crystal, system, method, remark, result
cyclo[CCHCHCHCH] adsorbed on Al/Sc-terminated Al3Sc(111) precovered with 10.3 N per nm², 1.16 nm² cell, r2SCAN+rVV10//rev-vdW-DF2, the same calculation in rev-vdW-DF2 missed its lab check on clean surfaces; the surface itself rearranges; may include a further rebuilding of the surface, reaction energy of formation from gaseous CH4 and gaseous H2 4.76 eV; coverage-induced change in adsorption energy from the clean surface (positive if weaker) -0.89 eV
otherwise H-covered Si(001) with a (2×1) reconstruction, "reaction C2H4(g) → C2H4* (addition to dangling bonds; one C atom bonds to each site) at the two atoms of one dimer (bare Si and bare Si), 2.36 nm² cell", transition-state theory on r2SCAN+rVV10, this method missed its lab check on barriers, "log10 of the gas-surface reaction rate in s⁻¹ per free site at a reactant gas pressure of 1 Torr and 800 °C 4.4; log10 of the gas-surface reaction rate in s⁻¹ per free site at a reactant gas pressure of 1 Torr and 1000 °C 4.1; base-10 logarithm of the rate constant (s⁻¹) at 400 °C, with the adsorbed state as the initial state 11.8; base-10 logarithm of the rate constant (s⁻¹) at 600 °C, with the adsorbed state as the initial state 11.9; base-10 logarithm of the rate constant (s⁻¹) at 800 °C, with the adsorbed state as the initial state 12.0; base-10 logarithm of the rate constant (s⁻¹) at 1000 °C, with the adsorbed state as the initial state 12.0"
wurtzite Al0.67Sc0.33N with Ca on 2.08% of the cation sites and O on 2.08% of the anion sites, "stress-free, one quasi-random Al31Sc16CaN47O cell", HSE06 hybrid DFT, -, open-circuit longitudinal sound velocity along the c axis 8.71 km s⁻¹
otherwise H-terminated Ge(110), "band of the Si-H stretch of SiH3 bonded to Ge (one mode per cell) at the reacting site before the step SiH3* → SiH* + H2(g) (at two bonded surface atoms (Ge-SiH3 and Ge-H)), 1.4 nm² cell", DFT (PBEsol), -, average bond length for the stretching mode 1.496 angstrom
N_O in a-InGaZnO4, "at an O site originally bonded to In at 2.05 Å, In at 2.06 Å, In at 2.12 Å, Fermi level at the conduction band minimum, against ½N2 and ½O2", DD-PBE0, "a learned potential made the glass; not checked against measurements, and a related check on crystals missed; one site in one model; includes a lasting rearrangement of the glass", energy required to form the defect in charge state +1 6.23 eV
NH3-assisted hydrolysis of the Si–O bond in the SiO2 cluster model SiF3-OSiH3 in aqueous solution, "3 further explicit waters, etchant at 1 mol/L, an alternative to the lowest path found, associative path", ωB97M-V/C-PCM//B3LYP-D4, this method missed its lab check, "ΔG‡(25 °C, largest rise from reactants or any earlier minimum) 69.2 kJ/mol"
bixbyite indium oxide, "Ca replacing In (Ca_In), charge +1, spin 1, on the In site with 6 O at a mean 2.18 Å, about Ci symmetry, nucleus: In with 6 O at 2.14 to 2.20 Å, 2.15 Å from the atom with the most spin, mean of 2 alike", PBEsol on HSE06 geometries, "a lower, rearranged state exists", C_Q(¹¹⁵In) -83.0 MHz; Voronoi atomic spin population ρ -0.006 electrons
interstitial O in amorphous In-Ga-O with an In/Ga atomic ratio of 1/2, "charge 0, as a peroxide ion, with O bonded to Ga at 1.88 Å, Ga at 2.12 Å, and O bonded to Ga at 2.00 Å, Ga at 2.01 Å", r2SCAN meta-GGA, a learned potential made the glass, r(O–O) 1.478 angstrom; highest harmonic wavenumber of the defect with the host atoms frozen 908 cm⁻¹; mean atoms-in-molecules (AIM) charge of that oxygen -0.72 e